{"compound": "orthorhombic WCuAl", "space_group": "Imma, No. 74", "method": "DFT-PBEsol", "remark": "doubtful: two programs disagree under PBEsol", "average DOS within approximately ±0.2 eV of the Fermi level [states/eV per atom]": 0.335}
{"compound": "tetragonal Hg2SiS4", "space_group": "I-42m, No. 121", "method": "r2SCAN+D4", "formation energy [eV per atom]": -0.50}
{"compound": "orthorhombic Ir3RuO8", "space_group": "Immm, No. 71", "system": "under uniaxial strain of +3% in the [100] direction", "method": "DFT (r2SCAN)", "length of lattice vector a [Å]": 6.486, "b [Å]": 6.286, "unit cell dimension c [Å]": 6.283, "calculated density [g/cm^3]": 10.45, "average nearest-neighbor distance ⟨dNN⟩ [Å]": 1.951, "shortest Ru–neighbor distance in the first coordination shell [Å]": 1.945}
{"compound": "rhombohedral Nb3Ru2Mo2", "space_group": "R-3m, No. 166", "method": "PET-OMat-S (machine-learned potential)", "remark": "without LO-TO splitting", "highest-frequency Γ mode without LO–TO splitting [cm^-1]": 236}